Simulation summary

At the HSE06 level, a zirconium dopant on a silicon site complexed with hydrogen in an interstitial position in quartz (SiO₂) [P3₂21] (charge 0, spin 1/2, about C1 symmetry, nucleus: O with 2 Si at 1.61 Å, 3.72 Å from the atom with the most spin) (remark: this charge is never the stable one) shows an isotropic ¹⁷O hyperfine coupling a of -24.1 MHz, an axial ¹⁷O hyperfine coupling b (A∥ = a + 2b) of -3.75 MHz, a quadrupole coupling eQVzz/h of ¹⁷O of -5.66 MHz, a field-gradient asymmetry η of 0.23, a net spin on the atom (in its Voronoi cell) of 0.041 electrons and a net s spin on the atom (in its PAW sphere) of 0.003 electrons.